Within r²SCAN+D3(BJ)-ATM, Cs4Rb2OTe2 (space group C2/m, No. 12) is found to have a static k value of 10.

Y2In2AlN5 (space group R-3m, No. 166) (+1.5% shear strain between [0001] and [11-20]) was studied in r2SCAN, where its static k value equals 37.

AgZn2InS4 (space group I-42m, No. 121) was studied in PBEsol (remark: doubtful), where its static k value equals 10.

RbCdClBr2 (space group P21/m, No. 11) (-0.75% biaxial strain in the (001) plane) was studied in PBEsol, where its static k value equals 8.

La2Pb2S3OCl2 (space group Pm, No. 6) was studied in PBEsol, where its static k value equals 12.

Within PBEsol, KLiTe (space group P-6m2, No. 187) is found to have a static k value of 8.

Cd2SnSiP4 (space group I-4, No. 82) (+2.4% biaxial strain in the (110) plane) was studied in PBEsol (remark: doubtful), where its static k value equals 15.

KInO2 (space group Pna21, No. 33) was studied in PBEsol, where its static k value equals 9.

Within r2SCAN, Ca3MgPSbI2 (space group Pm) (on the lattice of Ca3MgPAsI2) (remark: doubtful) is found to have a static k value of 11.

Ba2MgH6 (space group P-3m1, No. 164) was studied in PBEsol, where its static k value equals 14.

Mg2Zn2S3Se (space group Pm, No. 6) was studied in PBEsol, where its static k value equals 8.

Lu2C3N6 (space group R32, No. 155) (+2.25% biaxial strain in the (10-10) plane) was studied in PBEsol, where its static k value equals 10.

Within PBEsol, LiTlO2 (space group P3m1, No. 156) (remark: doubtful) is found to have a static k value of 17.

Li2ZnBrCl3 (space group Cm, No. 8) was studied in r2SCAN, where its static k value equals 5.

Within PBEsol, Al3AsSb2 (space group Pmm2) (remark: doubtful) is found to have a static k value of 13.

Within PBEsol, SrPbSn2O6 (space group Imm2, No. 44) is found to have a static k value of 45.

Zn2SnSe4 (space group I-4) (at 1.5 GPa) was studied in PBEsol (remark: doubtful), where its static k value equals 12.

CsK3Au2As2 (space group Pm, No. 6) was studied in PBEsol (remark: doubtful), where its static k value equals 14.

Within PBEsol, In3Al2P5 (space group I-4m2, No. 119) (remark: doubtful) is found to have a static k value of 13.

Cs2MgBrClI2 (space group Immm, No. 71) was studied in PBEsol, where its static k value equals 8.

TaPtAl (space group F-43m, No. 216) was studied in PBEsol (remark: doubtful), where its static k value equals 30.

Within PBEsol, Sr2ZrTiN4 (space group P4mm, No. 99) (on the lattice of Ba2ZrTiN4) (remark: doubtful: two programs disagree under PBEsol) is found to have a static k value of 42.

Cs2ScInI4Br2 (space group P-1, No. 2) was studied in PBEsol, where its static k value equals 13.

Within PBEsol, Y4InAl2N7 (space group R3m, No. 160) is found to have a static k value of 40.